{"compound": "Sn4S3Se2Te3", "space_group": "P3m1, No. 156", "system": "neutral sulfur-on-tin antisite (site 1 of 4), supercell of 36 atoms", "method": "vdW-DF", "density of electronic states g(E) within roughly 0.4 eV on either side of the Fermi level [states/eV per atom]": 0.217}
{"compound": "Ca2Al3Si4", "space_group": "P2_1, No. 4", "system": "neutral aluminum-on-calcium antisite (18-fold site), supercell of 36 atoms", "method": "DFT-HSE06", "density of electronic states g(E) within roughly 0.4 eV on either side of the Fermi level [states/eV per atom]": 0.283}
{"compound": "bismuth orthosilicate", "space_group": "I-43d, No. 220", "system": "tungsten substitutional on bismuth, 1 of 8 replaced", "method": "optB88-vdW", "net μ_spin per cell [μ_B]": 3, "maximum local spin moment [μ_B]": 2.426}
{"compound": "Li2HgHF6", "space_group": "C2/m", "system": "(100) surface, 11.2 Å film", "method": "DFT-HSE06", "remark": "doubtful: the gap is so narrow that the bands may be crossed or inverted", "computed direct band gap [eV]": 0.065}
{"compound": "Ta2Mn", "space_group": "I4/mmm", "method": "DFT-PBEsol", "softest optical mode frequency at q = 0 (negative if unstable) [1/cm]": 151.5}
{"compound": "FeCo9", "space_group": "P-6m2", "system": "Ni substituting for Co (site 5 of 5), 11.1% Ni", "method": "DFT-r2SCAN", "net μ_spin per cell [μ_B]": 17.76, "maximum local spin moment [μ_B]": 2.852}
{"compound": "Ag2CuInS4", "space_group": "I-4, No. 82", "system": "(100) facet, 11.2 Å slab", "method": "r²SCAN+D3(BJ)-ATM", "density of electronic states g(E) within roughly 0.2 eV on either side of the Fermi level [states/eV per atom]": 0.441}
{"compound": "InAl8", "space_group": "I4/mmm, No. 139", "system": "neutral indium-on-aluminum antisite (next to 11 Al and 1 In), supercell of 27 atoms", "method": "DFT-PBEsol", "remark": "doubtful", "density of electronic states g(E) within roughly 0.4 eV on either side of the Fermi level [states/eV per atom]": 0.438}
{"compound": "PdNi5PtGe4", "space_group": "P3m1", "system": "In substituting for Ge (8-fold site), 1 in 12", "method": "r²SCAN+SOC", "density of electronic states g(E) within roughly 0.4 eV on either side of the Fermi level [states/eV per atom]": 0.524}
{"compound": "TiRhCoSn", "space_group": "F-43m, No. 216", "system": "(110) facet, 8.7 Å slab", "method": "rVV10", "remark": "not the ground state; doubtful: it includes the strain energy of another functional's geometry", "γ_surf [J/m2]": 1.49}
{"compound": "Ga7NAs6", "space_group": "I-4m2, No. 119", "system": "indium substitutional on gallium (site 2 of 4), 1 of 14 replaced", "method": "DFT-r2SCAN", "substitution energy [eV]": 0.45}
{"compound": "Zn5S3Te2", "space_group": "Cm, No. 8", "system": "neutral vacant tellurium site (site 2 of 2), supercell of 30 atoms", "method": "DFT-HSE06", "computed largest spacing between adjacent energy levels near the Fermi level [eV]": 1.652, "computed electronic gap between occupied and empty levels [eV]": 1.652}
{"compound": "La4BiSbAsTe", "space_group": "P-1", "method": "DFT-r2SCAN", "avg. distance from Sb to its 6 NNs [Å]": 3.239}
{"compound": "Ta9VMo6", "space_group": "Cm, No. 8", "system": "pair in the close arrangement", "method": "DFT-PBEsol", "density of electronic states g(E) within roughly 0.4 eV on either side of the Fermi level [states/eV per atom]": 0.897, "pair interaction energy (negative = attractive) [eV]": -0.063}
{"compound": "Hg2ZnO3", "space_group": "Cmc2_1, No. 36", "system": "(100) facet, 5.3 Å slab", "method": "DFT-r2SCAN", "conduction band minimum below the vacuum level [eV]": 3.65}
{"compound": "tantalum diboride", "space_group": "I4_1/amd, No. 141", "method": "r²SCAN+rVV10", "formation energy per atom [eV atom⁻¹]": -0.68, "lab value": "TaB2 (hexagonal, P6/mmm): formation enthalpy = -209.2 kJ/mol (298 K)"}
{"compound": "In3Ga2Te5", "space_group": "C2/m", "method": "DFT-PBEsol", "bulk modulus B [GPa]": 49}
{"compound": "CaIn6Sn", "space_group": "P4/mmm, No. 123", "method": "r²SCAN+D3(BJ)", "remark": "doubtful", "density of electronic states g(E) within roughly 0.4 eV on either side of the Fermi level [states/eV per atom]": 0.408}
{"compound": "Y3RuO6", "space_group": "R-3, No. 148", "system": "neutral vacant ruthenium site (site 2 of 2), supercell of 40 atoms", "method": "DFT-PBEsol", "mean outward displacement of first-shell atoms from the defect site [Å]": 0.375, "maximum atomic displacement in the host lattice [Å]": 0.431}
{"compound": "Hf4TaNb3N8", "space_group": "Pm", "system": "W substituting for Hf (site 3 of 4), 1 in 8", "method": "r²SCAN+rVV10+SOC", "remark": "doubtful: it includes the strain energy of another functional's geometry", "substitution energy [eV]": 3.34}
{"compound": "SrLaPd2As2", "space_group": "Imm2, No. 44", "method": "DFT-PBEsol", "polycrystalline transverse sound velocity [km s⁻¹]": 2.284, "Debye temperature from elastic constants [K]": 270.5}
{"compound": "MgIn2Ga", "space_group": "I-4m2, No. 119", "system": "(110) facet, 6.6 Å slab", "method": "optB88-vdW", "remark": "doubtful: it includes the strain energy of another functional's geometry", "γ_surf [J/m2]": 0.56}
{"compound": "Y2InAlN4", "space_group": "Pm", "system": "neutral O interstitial, 32-atom cell", "method": "DFT-HSE06", "computed largest spacing between adjacent energy levels near the Fermi level [eV]": 2.243, "computed electronic gap between occupied and empty levels [eV]": 2.243}
{"compound": "MgVO2", "space_group": "I4_1/amd, No. 141", "system": "calcium substitutional on magnesium, 1 of 8 replaced", "method": "PBEsol+DMFT", "maximum dynamically screened moment of a d shell in the paramagnetic state [μ_B]": 2.896, "maximum equal-time d-shell moment [μ_B]": 2.978}
{"compound": "CaYAgAl", "space_group": "F-43m", "system": "neutral Ag vacancy, 32-atom cell", "method": "DFT-PBEsol", "density of electronic states g(E) within roughly 0.4 eV on either side of the Fermi level [states/eV per atom]": 0.639}
{"compound": "Ti3CN2", "space_group": "P4/nmm", "system": "(100) surface, 7.5 Å film", "method": "DFT-HSE06", "density of electronic states g(E) within roughly 0.2 eV on either side of the Fermi level [states/eV per atom]": 0.297}
{"compound": "ZrTiAg", "space_group": "I4mm", "method": "DFT-r2SCAN", "volume [A^3/atom]": 19.1}
{"compound": "CaNiGa2", "space_group": "Cmcm, No. 63", "system": "(001) facet, 17.2 Å slab", "method": "DFT-HSE06", "vacuum work function [eV]": 4.05}
{"compound": "CrAlSe3", "space_group": "P2_1/m, No. 11", "system": "free-standing 2D crystal, 1 ML", "method": "DFT-HSE06", "conduction band minimum below the vacuum level [eV]": 4.49}
{"compound": "strontium pyroniobate", "space_group": "C2/m, No. 12", "method": "MN15-L", "computed largest spacing between adjacent energy levels near the Fermi level [eV]": 4.315, "computed electronic gap between occupied and empty levels [eV]": 4.315, "lab value": "Sr2Nb2O7 (layered perovskite, Cmc21): band gap = 3.9 eV"}
{"compound": "ZrSHCl", "space_group": "R3m, No. 160", "system": "free-standing 2D crystal, layer count 2", "method": "PET-OMat-S+D3(BJ) (machine-learned potential)", "cleavage energy Ecl [J/m2]": 0.39}
{"compound": "In5Te2SeS2", "space_group": "C2/m, No. 12", "system": "neutral native sulfur interstitial, 30-atom cell, μi = μi(pure element)", "method": "r²SCAN+SOC", "formation energy [eV]": 0.44}